First-principles data

r²SCAN+rVV10 run on TiCoNiCu (F4̄3m, cubic), rhodium substitutional on nickel (Rh_Ni), 1 out of 8 finished: substitutional energy = -0.6 eV